Calculated properties

With PBEsol, we obtain for monoclinic ordered SnCd0.5Hg0.5S2 [P2/m, No. 10] (remark: doubtful: the cell and its end members may not have kept one structure) an E_mix (ref. SnHgS2 and SnCdS2, both P-3m1) of 124.6 meV/atom.